compound  symmetry  case  theory  remark  result
Au₃NbTe₄  #215  -1% (110) biaxial strain  TM  -  energy relative to the unstrained cell 1.263 meV/atom; mean in-plane stress, positive in tension -0.638 GPa
Sr₄ZnCdBi₄  #8  +2.4% (001) biaxial strain  MACE-MPA-0 (machine-learned potential)  -  energy relative to the unstrained cell 5.637 meV/atom; mean in-plane stress, positive in tension 1.206 GPa
magnetite (Fe3O4)  Fd-3m  -3% uniaxial strain along [001]  PBEsol  doubtful  energy relative to the unstrained cell 1.583 meV/atom; uniaxial stress, positive in tension -2.086 GPa
TiAuIn  #216  (001) biaxial strain, ε∥ = +3%, ε⊥ = 0  WC  -  energy relative to the unstrained cell 27.54 meV/atom; mean in-plane stress, positive in tension 6.617 GPa
FrCs4HBr4  I4/m  +3% uniaxial strain along [100], other dimensions held  r²SCAN+rVV10  -  energy relative to the unstrained cell 3.005 meV/atom; uniaxial stress, positive in tension 0.677 GPa
CdHg₃Te₄  #121  sheared by +4.5% between the [001] and [110] axes  PET-OMat-S (machine-learned potential)  -  energy relative to the unstrained cell 4.810 meV/atom; shear stress 0.919 GPa
SrCdBiF  P4/nmm  +1% uniaxial strain along [110]  r²SCAN+D3(BJ)-ATM  -  energy relative to the unstrained cell 0.330 meV/atom; uniaxial stress, positive in tension 0.436 GPa
Ba₂ZrPbO₆  #225  uniaxial strain ∥ [111]: +1%, transverse dimensions constant  MS0  -  energy relative to the unstrained cell 0.863 meV/atom; uniaxial stress, positive in tension 2.312 GPa